{"compound": "TiIrCoSi", "space_group": "F-43m", "method": "PBEsol", "remark": "not the ground state", "density of states within about 0.4 eV of the Fermi energy [states/eV per atom]": 0.498, "spin polarisation near the Fermi level [%]": -15.81, "largest local magnetic moment (spin contribution) [μB]": 1.434}
{"compound": "Pt2PdAl", "space_group": "P4/mbm", "method": "r2SCAN", "density of states within about 0.4 eV of the Fermi energy [states/eV per atom]": 0.563}
{"compound": "Zr3CN2", "space_group": "P-6m2", "system": "neutral C_i, 36-atom cell", "method": "BEEF-vdW", "density of states within about 0.4 eV of the Fermi energy [states/eV per atom]": 0.280}
{"compound": "Ti3Ta4SiC4", "space_group": "P3m1", "system": "Nb_Ta (site 1 of 4), 1 in 16", "method": "HSE06", "density of states within about 0.4 eV of the Fermi energy [states/eV per atom]": 0.380}
{"compound": "MgZrCo4", "space_group": "F-43m", "method": "HSE06", "density of states within about 0.4 eV of the Fermi energy [states/eV per atom]": 0.399, "spin polarisation near the Fermi level [%]": -6.37, "largest local magnetic moment (spin contribution) [μB]": 1.898}
{"compound": "RhPtGe", "space_group": "F-43m", "system": "Co_Rh, 1 in 8", "method": "r²SCAN+rVV10", "density of states within about 0.4 eV of the Fermi energy [states/eV per atom]": 0.368}
{"compound": "Cr2GaC MAX phase", "system": "Zr_Ga, 12.5% Zr", "method": "PBEsol", "density of states within about 0.4 eV of the Fermi energy [states/eV per atom]": 0.841}
{"compound": "Y2Ru3PtSi4", "space_group": "P-4m2", "system": "neutral V_Si (next to 2 Pt, 2 Ru and 1 Si), 30-atom cell", "method": "PBEsol", "density of states within about 0.4 eV of the Fermi energy [states/eV per atom]": 0.523}
{"compound": "Ir2Ni4GaSi", "space_group": "P-4m2", "method": "LDA", "density of states within about 0.4 eV of the Fermi energy [states/eV per atom]": 1.116, "spin polarisation near the Fermi level [%]": -12.09, "largest local magnetic moment (spin contribution) [μB]": 0.320}
{"compound": "Au4GeSb3", "space_group": "Pm-3m", "method": "r²SCAN+rVV10", "density of states within about 0.4 eV of the Fermi energy [states/eV per atom]": 0.417}
{"compound": "WC-type NbN", "space_group": "P-6m2", "method": "LDA", "density of states within about 0.4 eV of the Fermi energy [states/eV per atom]": 0.164}
{"compound": "Ni6InSb", "space_group": "P-6m2", "system": "neutral H_i, 24-atom cell", "method": "MS1", "density of states within about 0.4 eV of the Fermi energy [states/eV per atom]": 0.813}
{"compound": "WP2", "space_group": "C2/m", "system": "Cl_P (8-fold site), 4.17% Cl", "method": "r2SCAN", "density of states within about 0.4 eV of the Fermi energy [states/eV per atom]": 0.297}
{"compound": "Cr2WMoC4", "space_group": "Pmm2", "system": "neutral Mo_W, 32-atom cell", "method": "r²SCAN+rVV10", "density of states within about 0.4 eV of the Fermi energy [states/eV per atom]": 0.276}
{"compound": "YZrP2", "space_group": "R-3m", "method": "r2SCAN", "density of states within about 0.4 eV of the Fermi energy [states/eV per atom]": 0.352}
{"compound": "ZrPd6In", "space_group": "P4/mmm", "method": "PBEsol", "remark": "doubtful: the average over energy may be far from the value at the Fermi level itself, and can even change the other way", "density of states within about 0.4 eV of the Fermi energy [states/eV per atom]": 0.459}